Simulation summary

We ran DFT (r2SCAN) on an H atom (neighbours Zn at 1.67 Å (which has 4 O), In at 1.94 Å (4 O); nearest O at 2.53 and 2.73 Å; H at 2.11 Å) at an O vacancy holding two H (charge +1; as two H on metals; the missing O was bonded to 1 In, 1 Ga and 2 Zn; nearest metals In at 1.8 Å, Zn at 2.2 Å, Zn at 2.2 Å, Ga at 2.3 Å and Zn at 3.5 Å) in amorphous In-Ga-Zn-O (In:Ga:Zn = 2:1:1) (remark: a learned potential made the glass; the structure isn't a minimum in HSE06; this form is never the stable one in HSE06) and found that its integrated s spin density within the atom's PAW sphere is 0.119 electrons. We ran r2SCAN+rVV10 on CH4 adsorbate on a distorted, bare cubic TaN(100) slab (0.65 intact molecules per nm²) (remark: the thin slab distorts; the surface is metastable, as it has a lower form) and found that its distortion energy of the surface on adsorption is 0.01 eV, its molecular deformation energy on adsorption is 0.01 eV, its interaction energy of the deformed adsorbate and surface is -0.27 eV, its change in nonlocal dispersion energy on adsorption is -0.16 eV, its adsorption ΔZPE is 0.03 eV and its maximum harmonic frequency of the adsorbate is 3151 1/cm. When regular aluminum-oxygen bond near the interface of amorphous Al2O3 on amorphous InGa3Zn2O8 (1.9 Å into the amorphous Al2O3 from interface 1, total charge 0, reaction: Al-O + H2 → Al-H + H-O) is calculated with DFT (r2SCAN) (remark: one path at one site in one model; the bonds that change differ from those named; the end is hardly a minimum; not checked against measurements), the energy of the transition state relative to the final state is 0.03 eV and the reaction energy is 0.84 eV. When gaseous NiCl⁻ (anion of: nickel monochloride) is calculated with ωB97M-V//ωB97X-D3(BJ) (remark: a ground state's spin is unsure), the multiplicity of the electronic ground state is 3. We ran optB88-vdW//rev-vdW-DF2 on SiH on Mo(111) (in-plane cell area 1.2 nm²) and found that its integral formation energy per adsorbate at 0.8 nm⁻², SiH4(g)/H2(g) references is -1.82 eV, its integral formation energy per adsorbate at 5.8 nm⁻², SiH4(g)/H2(g) references is -2.11 eV, its integral formation energy per adsorbate at 9.2 nm⁻², SiH4(g)/H2(g) references is -1.67 eV, its integral formation energy per adsorbate at 10.0 nm⁻², SiH4(g)/H2(g) references is -1.61 eV, its integral formation energy per adsorbate at 10.8 nm⁻², SiH4(g)/H2(g) references is -1.50 eV and its integral formation energy per adsorbate at 11.6 nm⁻², SiH4(g)/H2(g) references is -1.38 eV. When a vacuum-separated ZrO2 (011) slab containing 7 cation planes and constructed from the non-centrosymmetric orthorhombic structure (space group Pca2_1) (polar axis [001], no adsorbates) is calculated with r2SCAN+rVV10 (remark: not checked against measurements; it may have no barrier to the lower form; only metastable), the average metal–oxygen bond distance for O bonded to 2 cations at the positively poled surface is 2.02 Å, the mean net Bader charge of O coordinated to 2 metal atoms at the positive polar face is -1.29 e, the average metal–oxygen bond distance for O bonded to 3 cations at the positively poled surface is 2.15 Å and the mean net Bader charge of O coordinated to 3 metal atoms at the positive polar face is -1.33 e. We ran DFT (r2SCAN) on a Ga atom (bonded to 4 O; 3.68 Å from the defect) at an O vacancy holding two H (charge 0; as two H on metals; the missing O was bonded to 2 In, 1 Ga and 1 Zn; nearest metals Ga at 1.7 Å, Zn at 2.1 Å, In at 2.5 Å, In at 2.8 Å and Ga at 2.9 Å) in amorphous InGaZnO4 of low density (5.53 g/cm³) (remark: such values missed their lab check; a learned potential made the glass) and found that its ⁷¹Ga quadrupole coupling constant (C_Q) is -7.7 MHz and its electric-field-gradient (EFG) asymmetry η is 0.28. We ran RPBE on NiSi (MnP-type), (110) twin boundary, Zn on Ni site (1 solute atom per 0.68 nm²) (remark: not checked against measurements) and found that its solute binding energy at the most stable site relative to a substitutional site in bulk NiSi, negative if bound is -0.50 eV. We ran r2SCAN+rVV10 on a ferroelectric Pca2_1 Hf0.5Zr0.5O2(001) film sandwiched between Au(111) electrodes under short-circuit conditions (single-domain ordered-alloy film of 8 cation layers, abrupt interfaces, fcc-Au coherently strained to the film, cubic fluorite as the polarization reference) (remark: not checked against measurements) and found that its mean out-of-plane polar shift between the cation and anion sublattices in the bulk is 0.29 Å. We ran HSE06 on r2SCAN geometries on an H atom (nearest O at 0.989 and 2.92 Å; its O has Ga at 1.90 Å (which has 5 O), Ga at 1.96 Å (4 O)) at an O vacancy holding two H (charge +1; as one H on metal and a hydroxyl; the missing O was bonded to 3 Ga; nearest metals Ga at 1.8 Å, Ga at 1.9 Å, Ga at 2.3 Å, Zn at 2.8 Å and Ga at 3.0 Å) in amorphous GaZnO_x (Ga/Zn = 5/1) (remark: not checked against measurements; a learned potential made the glass; this form is never the stable one in HSE06) and found that its ¹H isotropic hyperfine parameter a is -14.7 MHz, its A_min(¹H) (hyperfine principal value of smallest magnitude) is 29.9 MHz, its intermediate-magnitude principal value of the ¹H hyperfine tensor is -35.0 MHz and its ¹H hyperfine interaction along the principal axis of strongest coupling is -38.9 MHz. When the point defect F_i in beta-Ga2O3 (charge state -1, free-carrier scattering neglected, defect concentration 1 × 10²⁰ cm⁻³, directionally averaged) is calculated with r2SCAN + T-matrix and Boltzmann transport (remark: this method missed its lab check on dopants that give free carriers; the defect's scattering is probably a little low), the LTC at 300 K with a 20 nm boundary MFP is 5.39 W/(m·K), the LTC at 300 K with a 100 nm boundary MFP is 8.62 W/(m·K) and the LTC at 300 K with a 1000 nm boundary MFP is 13.2 W/(m·K). When F(O) substitutional point defect at the 180° domain wall with (100) wall plane in FE orthorhombic Pca2_1 HfO2 (with the tetragonal pattern reversed and the polar layers in register, charge +1, defect at (0.25, 0.75, 0.25) of the non-polar parent's cell, 3-fold O site, one defect per 51 Å² of wall, wall moving with oxygen crossing the cation plane) is calculated with r2SCAN+rVV10 (remark: not checked against measurements), the activation energy for motion of an equal area of pristine domain wall is 0.097 eV. When the point defect Al_Ti in tetragonal SrTiO3 (charge 0, spin 1/2, about C1 symmetry, nucleus: O with 1 Al at 1.92 Å, 1 Ti at 2.16 Å and 3 Sr at 2.75 to 2.81 Å, with the most spin) is calculated with r2SCAN on HSE06 geometries (remark: this charge is never the stable one; some of the distortion may be the host's own), the ¹⁷O CQ is -9.10 MHz and the net spin within the atom's Voronoi cell is 0.539 electrons. We ran DFT (PBEsol) on the band of the bend of CH bonded to two C (mixed with the C-C stretch of CH bonded to two C; skeletal bend at C bonded to two C and N; the 2nd highest in wavenumber of 9 such; one mode per cell) at the reacting site after the step OH* + aniline → NHPh* + H2O on hydroxylated m-HfO2(-111) surface (OH coverage: 2.3 nm⁻² terminal, 2.3 nm⁻² bridging) (in-plane cell area of 1.3 nm²) (remark: not checked against measurements; the product may have lower forms) and found that its infrared intensity per cell for polarization perpendicular to the surface is 1.5 km/mol. When a Br atom (in Br2Hf; bonded to Hf; one of 2 alike) of the adsorbed product of the step O-H* + O-HfBr3* → (O)2HfBr2* + HBr (earlier: HfBr4 binds at O-H and loses Br as HBr) on amorphous SiO2 with 4.1 OH groups/nm² (areal coverage of 0.69 per square nanometer) is calculated with PBEsol ΔSCF on r2SCAN+rVV10 geometries (remark: its lab check passed, but had no case like this; one small patch, and a learned potential made the glass; the surface is metastable, as it has a lower form; the product may have lower forms), the Br 3d5/2 core ionization energy (relative to the vacuum level of the surface with no adsorbate, calibrated using one experimental peak) is 75.52 eV. When perovskite BaTiO3 with 5 Ti replaced by Sn in a supercell of 8 formula units (one quasi-random cell, stress-free, space group Amm2) is calculated with DD-PBE0 on r2SCAN+rVV10 geometries (remark: not checked against measurements), the theoretical Eg is 4.2 eV.